Formula & Symmetry & Method & Remark & Result \\
\hline
ordered Cd0.5Zn0.5S & Pna21 & HSE06 hybrid DFT & - & calculated min. direct gap 2.69 eV; calculated SOC-corrected band gap 2.68 eV \\
C6H2KN3O7 & P21/m & r2SCAN + SOC & - & r2SCAN E_g w/ SOC 1.97 eV \\
S1 Te2 Ti2 & P21/m & r2SCAN meta-GGA & - & ⟨V_Bader⟩(Ti) 10.9 Å³; ⟨V_Bader⟩(Te) 35.1 Å³; ⟨V_Bader⟩(S) 25.4 Å³ \\
Cl4 Pu1 Tl1 & C2/c & r2SCAN+rVV10 & - & conduction-band density-of-states effective mass 11 m_0; effective density of states in the conduction band at 300 K 9.6e+20 cm⁻³; separation between the lowest conduction band and the next one of the same spin 0.00 eV; energy distance to the bottom of the conduction band of opposite spin 1.59 eV; hole density-of-states effective mass 25 m_0; effective DOS N_v (T = 300 K) 3.2e+21 cm⁻³ \\
Ho2 Se4 Yb1 & Pnma & HSE06 hybrid DFT & 4f levels left out & calculated band-gap energy 1.00 eV \\
Nb3 Pd2 & I4/mmm & r2SCAN meta-GGA & - & ⟨V_Bader⟩(Nb) 15.7 Å³; ⟨V_Bader⟩(Pd) 17.8 Å³ \\
Ti2Pd3 & Cmcm & r2SCAN meta-GGA & - & heat of formation -0.62 eV/atom \\
La4 Sr1 & I4/mmm & r2SCAN meta-GGA & - & nearest-neighbour spacing d(La–La) 3.75 Å; nearest-neighbour spacing d(Sr–Sr) 3.86 Å \\